First-principles data

crystal, space group, system, method, remark, surface energy [J/m2]
TaWN, P4/nmm, "(100) surface, 7.7 Å film", HSE12s, doubtful: it includes the strain energy of another functional's geometry, 3.86
SrLaAuSTe2, Cmcm, "(010) surface, 21.6 Å film", SevenNet-l3i5 (machine-learned potential), -, 0.37
GeSb2Se2Te2, R-3m, "(10-11) surface, 7.1 Å film", DFT-r2SCAN, -, 0.14
RuCoGa2(110) slab, "Fm-3m, No. 225", 4.1 Å thick, HSE12s, doubtful: it includes the strain energy of another functional's geometry, 0.71